DFT results

Experiment gives GeTe (rhombohedral, R3m) a density of 6.19 g/cm³. According to r2SCAN+D4, GeTe (space group Pnma) has a D_calc of 5.79 g/cm3 and an energy relative to competing phases of 47 meV per atom.